DFT results

1. SrTaNb2C6 [Cm], -3.6% biaxial strain in the (010) plane: PBE d_max from Sr to its first coordination shell 2.779 Å, lattice strain perpendicular to the (010) planes 3.842 %
2. orthorhombic SZO [Pnma, no. 62]: r2SCAN d_max from Sr to its first coordination shell 2.907 Å
3. orthorhombic SrTiO3 (STO) [Amm2, no. 38], biaxially strained by -2% in the (010) plane: PBE d_max from Sr to its first coordination shell 2.845 Å, lattice strain perpendicular to the (010) planes 1.121 %
4. monoclinic ordered Ba0.5Sr0.5TiO3 [Cm, no. 8], under uniaxial strain of +0.5% in the [100] direction: PBEsol d_max from Sr to its first coordination shell 2.944 Å
5. SrMgF4 [Cmc21], +1% biaxial strain in the (001) plane: PBE d_max from Sr to its first coordination shell 2.977 Å, lattice strain perpendicular to the (001) planes -0.958 %
6. orthorhombic Ba2SrHfTi2O9 [Cmmm, no. 65], biaxially strained by +2% in the (001) plane: r2SCAN d_max from Sr to its first coordination shell 2.905 Å, lattice strain perpendicular to the (001) planes -1.148 %
7. monoclinic Sr2Sn2As3Cl3 [Cm, no. 8], biaxially strained by -0.75% in the (100) plane: rev-vdW-DF2 d_max from Sr to its first coordination shell 3.294 Å, lattice strain perpendicular to the (100) planes 0.679 %
8. orthorhombic SrBiO2I [Cmcm, no. 63]: PBEsol d_max from Sr to its first coordination shell 2.466 Å
9. monoclinic SrNb2C2 [P2/m, no. 10], biaxially strained by -2% in the (001) plane: r2SCAN d_max from Sr to its first coordination shell 3.770 Å, lattice strain perpendicular to the (001) planes 1.343 %
10. orthorhombic SrTiNi2Zn [Amm2, no. 38], biaxially strained by +2% in the (001) plane: r2SCAN d_max from Sr to its first coordination shell 3.328 Å, lattice strain perpendicular to the (001) planes -1.941 %
11. SrAg2Hg [Cmcm], +3.6% uniaxial strain along [001]: PBE d_max from Sr to its first coordination shell 4.238 Å, mean transverse strain ε_trans -1.326 %
12. orthorhombic ordered Ba0.5Sr0.5Zr0.5Hf0.5O3 [Pmmm, no. 47]: PBEsol d_max from Sr to its first coordination shell 2.932 Å